Computed values

Task: estimate the r2SCAN+D3(BJ) result for LiH₂N (C2/c).
Answer: mean electron effective mass 0.54 electron masses